Computed values

orthorhombic Rh3SbTe2 (Cmcm), (1 0 0) surface by r2SCAN+rVV10 -> work function 4.74 eV
L12 Ir3Ta (Pm-3m) by r2SCAN meta-GGA -> energy of formation -0.76 eV per atom